Calculated properties

Q: What does r2SCAN+rVV10 give for the RuO4/GaAs(110) adsorption system with a bare substrate (coverage 0.74 per nm², intact) (remark: partly dissociated, with a bond stretched by over 18%; a bond of the surface opens)?
A: The net Bader charge on the adsorbate is -1.94 e and the vacuum level shift on adsorption is 0.24 eV.

Task: estimate the rev-vdW-DF2 result for COOH on CO-precovered Ru(0001) (5.9 CO/nm²) (1.02 nm² cell).
Answer: net Bader charge on the adsorbate -0.31 e, work function change on adsorption 0.18 eV and highest harmonic wavenumber of the adsorbate 3363 cm-1

Q: What does rev-vdW-DF2 give for adsorbed SiH2Cl on the Si-terminated tetragonal-phase WSi2(112) slab with a preadsorbed N(CH3)2 coverage of 4.0 nm⁻² (1.24 nm² cell)?
A: The net Bader charge on the adsorbate is -0.18 e, the work function change on adsorption is 0.39 eV and the highest harmonic wavenumber of the adsorbate is 2201 cm-1.

Task: estimate the rev-vdW-DF2 result for Al(C2H5)3 adsorbed on the CO-precovered (4.4 nm⁻²), Al/Co-terminated CoAl(110) surface (0.91 nm² cell) (remark: a bond is so stretched that an adsorbate may be little more than its pieces; a pose with a barely broken bond is lower; an adsorbed state may be short-lived; it may split as it lands).
Answer: net Bader charge on the adsorbate 0.32 e, work function change on adsorption -0.61 eV and highest harmonic wavenumber of the adsorbate 3039 cm-1

Task: estimate the rev-vdW-DF2 result for the CHCCCHCHO/Ir(100) adsorption system.
Answer: net Bader charge on the adsorbate -0.82 e, work function change on adsorption (one adsorbate per 1.19 nm²) -0.65 eV and highest harmonic wavenumber of the adsorbate 3133 cm-1

Task: estimate the rev-vdW-DF2 result for Sc(Me-amd)Cp2 adsorbed on Al/Sc-terminated Al3Sc(111) precovered with 2.5 CH3CH(CH2)CH3 per nm² (2.03 nm² cell, Me-amd: N,N'-dimethylacetamidinate).
Answer: net Bader charge on the adsorbate -0.13 e, work function change on adsorption -0.43 eV and highest harmonic wavenumber of the adsorbate 3152 cm-1